monoclinic Cd3Al3Sb2AsSe3 [Cm] / HSE06 (remark: doubtful: it includes the strain energy of another functional's geometry) / ΔH_mix relative to CdAlAsSe (R3m) and CdAlSbSe (R3m): -0.183 meV/atom